Computed values

According to DFT-r2SCAN, AlCMn2Y in Cmcm, no. 63 has an electronic density of states at the Fermi level N(EF) of 0.32 per eV per atom.